DFT results

PET-OMAD-S (machine-learned potential) gives HfNbMo2 (space group P4/mmm) a C44 of 28.61 GPa, a polycrystalline Poisson's ratio ν (Hill average) of 0.393, a longitudinal sound speed in the polycrystalline material of 4.373 km/s, a polycrystalline shear wave velocity of 1.838 km/s and a Debye temperature Θ_D from the average sound velocity of 240.7 K. r2SCAN predicts that Rb3KI4 (space group Cmmm) has a formation enthalpy of -1.84 eV per atom. r2SCAN predicts that Cu2In3 (space group P-3m1) has a ρ_calc of 8.140 g/cm3, a mean distance to the closest neighbouring atom of 2.712 angstrom, a unit-cell edge length a of 4.508 angstrom, a c lattice constant of 5.467 angstrom and an average nearest-neighbor distance at the 11-coordinate Cu site of 2.856 angstrom. PET-OMat-S (machine-learned potential) predicts that MgZn2Te3 (space group P3m1) has a minimum optical phonon frequency ω_min at the Γ point (imaginary modes negative) of 33.18 cm^-1. r2SCAN+SOC gives BaAuSn (space group P63/mmc) ((11-20) plane strained biaxially by -0.75%) a density of states within about 0.2 eV of the Fermi energy of 0.974 states/eV per atom, a strain energy of 0.715 meV atom⁻¹ and an avg. in-plane stress (+ = tension) of -0.461 GPa. DD-RSH-CAM gives K2TlPBr6 (space group R-3) a theoretical energy gap of 2.55 eV. PBEsol predicts that BaSi6N8O (space group Imm2) (9 GPa) has a theoretical E_g^dir of 4.424 eV. PET-OMat-S (machine-learned potential) gives Ag2B2Te2SSe (space group C2) (remark: doubtful: the cell is unstable against strain in DFT) a Hill shear modulus of 17.08 GPa, a Young's modulus (Voigt–Reuss–Hill average) of 46.86 GPa, a polycrystalline Poisson's ratio ν (Hill average) of 0.372, a longitudinal sound speed in the polycrystalline material of 3.744 km/s, a polycrystalline shear wave velocity of 1.691 km/s and a Debye temperature Θ_D from the average sound velocity of 205.9 K.